{"compound": "an NbOI2-type monolayer of TaOBrI (Br and I on alternate bridges, with the metals paired across Br)", "system": "relaxed from a polar start", "method": "DFT-PBEsol", "remark": "the same calculation in r2SCAN+rVV10 missed its lab check; it has no polar well", "polar displacement of the metals along the metal-oxygen chain axis [Å]": 0.000}
{"compound": "monolayer TiOBr2 (NbOI2 type)", "system": "geometry optimization started from a polar phase", "method": "DFT-PBEsol", "remark": "the same calculation in r2SCAN+rVV10 missed its lab check", "polar displacement of the metals along the metal-oxygen chain axis [Å]": 0.173}
{"compound": "monolayer HfOCl2 (NbOI2 type)", "system": "geometry optimization started from a polar phase", "method": "r²SCAN+rVV10", "remark": "this method missed its lab check; it has no polar well; another form is lower than the polar one", "polar displacement of the metals along the metal-oxygen chain axis [Å]": 0.000}
{"compound": "monolayer TiOI2 (NbOI2 type)", "system": "geometry optimization started from a polar phase", "method": "r²SCAN+rVV10", "remark": "this method missed its lab check", "polar displacement of the metals along the metal-oxygen chain axis [Å]": 0.199}